Simulation summary

CuPt-ordered InP0.5As0.5 was studied in PBEsol, where its configurational energy relative to the ordered P3m1 structure containing 17% unlike pairs equals 0.385 meV atom⁻¹.
Within PBE, ordered Ga0.5Al0.5N [#156] (P3m1 site ordering, fraction of unlike pairs = 33%) is found to have a configurational energy relative to the ordered P3m1 structure containing 17% unlike pairs of 0.876 meV atom⁻¹.
ordered Mg0.5Zn0.5O [#156] (P3m1 site ordering, fraction of unlike pairs = 33%) was studied in r²SCAN (remark: doubtful: it includes the strain energy of another functional's geometry), where its configurational energy relative to the ordered P3m1 structure containing 17% unlike pairs equals -3.377 meV atom⁻¹.
SnSiGe2 [P3m1] (P3m1 order with 33% unlike pairs) was studied in SevenNet-0 (machine-learned potential), where its configurational energy relative to the ordered P3m1 structure containing 17% unlike pairs equals 1.998 meV atom⁻¹.
GaAl2N3 [#156] (P3m1 site ordering, fraction of unlike pairs = 33%) was studied in LDA, where its configurational energy relative to the ordered P3m1 structure containing 17% unlike pairs equals 1.025 meV atom⁻¹.
Within PET-MAD-S 1.6 (machine-learned potential), Sc2GaN3 [#187] (P3m1 site ordering, fraction of unlike pairs = 33%) is found to have a configurational energy relative to the ordered P3m1 structure containing 17% unlike pairs of -19.15 meV atom⁻¹.
Within PET-MAD-S 1.6 (machine-learned potential), Ga2AlAs3 [P3m1] (P3m1 order with 33% unlike pairs) is found to have a configurational energy relative to the ordered P3m1 structure containing 17% unlike pairs of 0.473 meV atom⁻¹.
Within WC, CuPt-type In0.5Al0.5P (remark: doubtful: it includes the strain energy of another functional's geometry) is found to have a configurational energy relative to the ordered P3m1 structure containing 17% unlike pairs of -3.965 meV atom⁻¹.
Within PBE+D4, Ga2AlSb3 [#186] is found to have a configurational energy relative to the ordered P3m1 structure containing 17% unlike pairs of 1.341 meV atom⁻¹.
MgZn2O3 [#186] was studied in MACE-MPA-0 (machine-learned potential), where its configurational energy relative to the ordered P3m1 structure containing 17% unlike pairs equals -0.889 meV atom⁻¹.
Mg2ZnO3 [#156] (P3m1 site ordering, fraction of unlike pairs = 33%) was studied in r²SCAN, where its configurational energy relative to the ordered P3m1 structure containing 17% unlike pairs equals -2.046 meV atom⁻¹.
Within rSCAN, NbW2C3 [#194] (remark: doubtful: it includes the strain energy of another functional's geometry) is found to have a configurational energy relative to the ordered P3m1 structure containing 17% unlike pairs of -460.6 meV atom⁻¹.
Within PBE, Ga2AlN3 [P63mc] is found to have a configurational energy relative to the ordered P3m1 structure containing 17% unlike pairs of 0.866 meV atom⁻¹.
Within PBEsol, ordered Ga0.5Al0.5As [#156] (P3m1 site ordering, fraction of unlike pairs = 50%) is found to have a configurational energy relative to the ordered P3m1 structure containing 17% unlike pairs of 1.863 meV atom⁻¹.